First-principles data

- CrMoNi6 in P21/m, 2/2 superlattice: MACE-MPA-0 (machine-learned potential) (remark: not the ground state) K_0 214 GPa
- magnesium dichloride (MgCl2), nanosheet, bilayer, parallel stacking, Cl over Mg: PBE+D3(BJ) length of lattice vector a 3.625 Å, nearest-neighbor distance averaged over all atoms 2.506 Å, thickness between the outermost atoms 8.644 Å, distance between the centres of the two layers 5.884 Å
- Ir2Au3 in Immm: PBE (remark: doubtful: it includes the strain energy of another functional's geometry) E_form 0.45 eV/atom
- Al4SbAsBi2 in P-4m2, 1/1 superlattice: WC electron effective mass 0.04 m_0
- tin ditelluride (SnTe2), nanosheet, bilayer, 180° twist, Te on top of Sn: PBE+D3(BJ) (remark: doubtful) D(E) averaged from about 0.2 eV below to about 0.2 eV above E_F 0.482 states/eV per atom
- ZrAlFe4 in Pmma, 2/2 superlattice: PBEsol magnetic moment 1.00 μB/atom
- molybdenum(IV) selenide (MoSe2), nanosheet, 180°-twisted bilayer, Se-on-Se stacking: PBE+D2 VBM depth below vacuum 5.33 eV
- Sc2ZrAs2SeS in Pmmm, 1/1 superlattice: PBE E_form -1.31 eV/atom
- InSbSe2Te, nanosheet, bilayer, parallel stacking, Te over In: PBE+D3(BJ) (remark: doubtful) VBM depth below vacuum 5.61 eV
- Cd2AsI, nanosheet, two stacked monolayers, same orientation, iodine over hollow sites: revPBE+D3(BJ)+SOC electron affinity χ 3.94 eV
- gallium(II) selenide (GaSe), nanosheet: HSE06 calculated VBM–CBM gap 2.97 eV
- ordered KCl0.5Br0.5 in R-3m: PBE calculated VBM–CBM gap 4.43 eV